DFT results

[DFT-r2SCAN] Fe2NiW2 in Cmmm (remark: doubtful: the cell and its end members may not have kept one structure): mixing energy relative to Fe4Ni and W4Ni in the Fmmm structure = 336.7 meV/atom